Simulation summary

formula & space group & case & theory & Seebeck coefficient S at T = 900 K and doping concentration 1e+18 cm⁻³ [uV/K] & Seebeck coefficient S at T = 900 K and doping concentration 1e+19 cm⁻³ [uV/K] & Seebeck coefficient S at T = 900 K and doping concentration 1e+20 cm⁻³ [uV/K] & Seebeck coefficient S at T = 900 K and doping concentration 1e+21 cm⁻³ [uV/K] \\
\hline
SrRh2(P2O7)2 & P-1 & electrons & r²SCAN + spin-orbit coupling & -761 & -563 & -365 & -168 \\